Calculated properties

## amorphous SiN:H network in which H makes up 20% of the atoms (Si44N62H26 cell), one Ne atom
transition-state theory on rev-vdW-DF2 on r2SCAN+rVV10 geometries results
remark: not checked against measurements; the glass is a bond-switching model; uncertain by an order of magnitude or more; a real film may be far more permeable; in some cells the barrier is only a lower bound for its path, or the top is approximate, as no saddle converged
log10 of the permeability coefficient in mol/(m·s·Pa) at infinite dilution and 25 °C, median over 5 simulation cells: -36.1
log10 of the permeability coefficient in mol/(m·s·Pa) at infinite dilution and 200 °C, median over 5 simulation cells: -27.9
log10 of the permeability coefficient in mol/(m·s·Pa) at infinite dilution and 400 °C, median over 5 simulation cells: -23.8

## gas-phase dissociation Ir(allyl)(CO)⁺ → Ir(CO) + allyl⁺
ωB97M-V//ωB97X-D3(BJ) results
remark: not checked against measurements
dissociation energy at 0 K: 3.61 eV

## SiH2I2 + Al(CH3)3 → SiH2ICH3 + Al(CH3)2I (gas-phase ligand exchange)
transition-state theory with Eckart tunneling on PBE0-D3(BJ)//ωB97X-D3(BJ) results
remark: not checked against measurements
base-10 logarithm of the limiting high-pressure rate constant k∞ in cm³ molecule⁻¹ s⁻¹ at 100 °C: -23.8
base-10 logarithm of the limiting high-pressure rate constant k∞ in cm³ molecule⁻¹ s⁻¹ at 200 °C: -22.0
base-10 logarithm of the limiting high-pressure rate constant k∞ in cm³ molecule⁻¹ s⁻¹ at 300 °C: -20.7
base-10 logarithm of the limiting high-pressure rate constant k∞ in cm³ molecule⁻¹ s⁻¹ at 400 °C: -19.8

## amorphous Si3N4 with 4.3 NH2 and 4.3 NH per nm², carrying the product of N-H* + MoCl5 → N-MoCl4* + HCl, H2 adsorbed, 1.16 nm² cell
r2SCAN+rVV10 results
remark: one patch of a glass that a learned potential made; the precursor's own reaction is doubtful; the slab has a lower form
Δμ per cell on adsorption (positive for positive end outward): 0.00 e Å
vibrational zero-point term in the adsorption energy: 0.03 eV
harmonic entropy change of adsorption, ΔS_ads(250 °C, 1 bar): -68 J/(mol K)